Compound  Space group  Functional  Lowest principal value of ρe-ph at room temperature from the r2SCAN functional [μΩ-cm]  r2SCAN electrical resistivity anisotropy ratio (max/min)  Phonon-limited resistivity at 77 K from the Ziman formula (r2SCAN) [μΩ-cm]  Phonon-limited (1/ρ)(dρ/dT) at room temperature from r2SCAN [% per K]  Drude mean free time of electrons at room temperature from the r2SCAN functional [fs]  Unscreened plasma frequency ωp from the r²SCAN functional [eV]
Hf2N2Y  R-3m  DFT (r2SCAN)  37.74  1.07  4.88  0.405  12.0  3.26